Calculations on the 54 Zn atoms in amorphous In-Zn-O with In:Zn = 1:3 (non-defective cell, melt-quench realization 1) with r²SCAN (remark: such values missed their lab check; a learned potential made the glass) yield an avg. ⁶⁷Zn QCC magnitude (C_Q, all sites) of 20.8 MHz, a ⟨abs(C_Q)⟩ of ⁶⁷Zn over the 48 sites with 4 Zn–O bonds each of 20.9 MHz and a ⟨abs(C_Q)⟩ of ⁶⁷Zn over the 5 sites with 5 Zn–O bonds each of 13.4 MHz. With HSE06 on r2SCAN+rVV10 geometries, we obtain for rutile TiO2 with 1 Si for Ti in 8 formula units ((101) film clamped to the lattice of SnO2, space group P1) (remark: not checked against measurements) a theoretical E_gap of 3.7 eV. With r2SCAN+rVV10, we obtain for a gain peak (mostly the antisymmetric deformation of CH3 bonded to O) in the infrared difference spectrum (after less before, reacting groups only, field normal to the surface, 20 cm-1 line width) of the step O-H* + SiPh(OMe)3 → O-SiPh(OMe)2* + MeOH on amorphous SiO2 with 4.1 OH per nm² (1.5 nm² cell) (remark: such values missed their lab check in r2SCAN+rVV10; one small patch, and a learned potential made the glass; the product may have lower forms) a harmonic vibrational frequency of 1488 cm⁻¹. Calculations on manganese in an interstitial position in aluminum nitride (at the global minimum of its migration energy profile) with r²SCAN (remark: not checked against measurements) yield an Ω_rel for q = +2 with E_F at the valence-band maximum of 14.0 Å^3 and a relaxation volume at charge +2, Fermi level at the bottom of the conduction band of 27.5 Å^3.